With r²SCAN, we obtain for Ca2Rh4GaGe3 (P-4m2) a resistivity–mean free path product along the worst axis of 27.1 ×10⁻¹⁶ Ω m². With r²SCAN, we obtain for cubic Ca6HfS8 (Fm-3m) an elastic stiffness C11 of 118 GPa, an elastic stiffness C12 of 23.5 GPa and an elastic stiffness C44 of 32.5 GPa. With r²SCAN+rVV10, we obtain for orthorhombic C2H8Mn2N2Se2 (Pbca) an average atomic basin volume of nitrogen from Bader analysis of 13.5 Å^3, an average atomic basin volume of hydrogen from Bader analysis of 5.7 Å^3, an average atomic basin volume of manganese from Bader analysis of 14.5 Å^3, an average atomic basin volume of carbon from Bader analysis of 7.9 Å^3 and an average atomic basin volume of selenium from Bader analysis of 36.2 Å^3. Calculations on tetragonal Ba2Ca2Sb2O (I4/mmm) with r²SCAN+rVV10 yield a m_h (∥ ab) of 0.19 m0 and an effective mass of holes in the c direction of 2.6 m0. Calculations on tetragonal Ti4MnAl3 (P4/mmm) with r²SCAN yield a minimum Ti–Mn interatomic distance of 2.53 angstrom and a minimum Ti–Al interatomic distance of 2.78 angstrom. Calculations on tetragonal Ba2O (P4/nmm) with r²SCAN+rVV10 yield a B/G of 2.81, a v_l of 2.70 km s⁻¹, a shear wave velocity of 1.33 km s⁻¹, a Debye sound velocity v_D of 1.49 km s⁻¹, a T_Debye of 129 K and a minimum lattice thermal conductivity of 0.25 W/m-K. With r²SCAN, we obtain for tetragonal Sc2Ni2Pt (P4/mbm) a bare conduction-electron plasma energy E_p of 3.97 eV, a lowest plasmon energy of 11.91 eV, a plasmonic FOM (−Re ε/Im ε) at 633 nm of 0.31, a solar absorptance α_s (opaque) of 39 %, a visible light transmittance of a 10 nm film of 24 % and a hyperbolic bandwidth of 0.00 eV. Calculations on orthorhombic Sr3YbMn2O8 (Amm2) with r²SCAN+U yield a 5d orbital population per Yb atom (occupied states) of 1.0, a centroid of the occupied Yb 5d PDOS (E_F = 0) of -3.47 eV, a 4f orbital population per Yb atom (occupied states) of 13.5, a centroid of the occupied Yb 4f PDOS (E_F = 0) of -1.47 eV, a 3d orbital population per Mn atom (occupied states) of 4.8 and a centroid of the occupied Mn 3d PDOS (E_F = 0) of -4.64 eV. Calculations on triclinic C18H10CrO5 (P-1) with HSE yield a calculated band gap E_g of 2.85 eV. Calculations on hexagonal WP (tungsten phosphide) (P-6m2) with r²SCAN yield an imaginary part of the interband dielectric function at 0.5 eV of 2.5, an imaginary part of the interband dielectric function at 0.75 eV of 7.1, an imaginary part of the interband dielectric function at 1 eV of 6.7, an imaginary part of the interband dielectric function at 1.25 eV of 6.3, an imaginary part of the interband dielectric function at 1.5 eV of 7.7 and an imaginary part of the interband dielectric function at 2 eV of 17. Calculations on monoclinic PbCu4(SeO3)4Br2 (C2/c) with r²SCAN+U yield a V_zz(Pb) of -2.93 ×10²¹ V/m², a η_Q(Pb) of 1, a V_zz(Br) of 6.64 ×10²¹ V/m², a η_Q(Br) of 0.25, a Br quadrupolar coupling magnitude of 49.5 MHz and a highest zero-field quadrupole resonance frequency of the Br nuclei of 25.0 MHz. With r²SCAN, we obtain for cubic Pd12AuB4 (Im-3) a cell volume per atom of 13.9 Å³ per atom.